First-principles data

AlGa3As2Sb2 (space group Cmm2, No. 35) by HSE06 hybrid DFT (remark: doubtful: it includes the strain energy of another functional's geometry) -> formation energy from the elements -0.35 eV/atom
Ga3Al3Ni2Ru4 (space group I4/mmm, No. 139) by HSE06 hybrid DFT -> formation energy from the elements -0.67 eV/atom